Calculated properties

α-cristobalite SiO$_2$(101) surface with 4.9 single silanol groups per nm², Si atom (in C3H10NOSi; bonded to O, N and C, and to O of the surface) of the adsorbed product of the step O-SiMe2(NMe2)* + H2O → O-SiMe(NMe2)(OH)* + CH4 (earlier: SiMe2(NMe2)2 binds at O-H and loses NMe2 as HNMe2), surface coverage 0.61 nm⁻²
functional: PBEsol ΔSCF on r2SCAN+rVV10 geometries
remark: not checked against measurements; the product may have lower forms
core-level Si 2p3/2 binding-energy shift (relative to Si bonded to 2 N and 2 C in gaseous SiMe2(NMe2)2): 1.45 eV

melt-quenched amorphous InGaZnO$_4$ (quench rate 270 K/ps), Zn atom (bonded to 4 O; 2.95 Å from the defect) at an O vacancy (charge +2; the missing O was bonded to 2 In and 2 Zn; nearest metals In at 2.2 Å, In at 2.4 Å, Zn at 2.7 Å, Zn at 2.9 Å and Zn at 3.1 Å)
functional: DFT-r2SCAN
remark: such values missed their lab check; a learned potential made the glass
quadrupole coupling C_Q of ⁶⁷Zn: 24.1 MHz
field-gradient asymmetry η: 0.42

a free-standing (111) film of 4 cation layers cut from polar orthorhombic (Pca21) HfO2, polar axis c, 1×2 cell, with 1 × (O²⁻ added on the positive face and O²⁻ taken off on the negative face) per 90 Å² cell
functional: r2SCAN+rVV10
remark: not checked against measurements
mean bond length of O bound to 2 cations (at the polarization's negative face): 2.00 Å
mean Bader charge of O bound to 2 cations (at the polarization's negative face): -1.27 e
mean bond length of O bound to 3 cations (at the polarization's negative face): 2.15 Å
mean Bader charge of O bound to 3 cations (at the polarization's negative face): -1.33 e
mean bond length of O bound to 4 cations (at the polarization's negative face): 2.17 Å
mean Bader charge of O bound to 4 cations (at the polarization's negative face): -1.34 e